We ran r2SCAN+rVV10//rev-vdW-DF2 on the reaction SiF2CH3* → SiFCH3* + F* on Co/Si-terminated CoSi2(110) (remark: not checked against measurements) and found that its reaction energy for separately adsorbed reactants and products is 0.24 eV.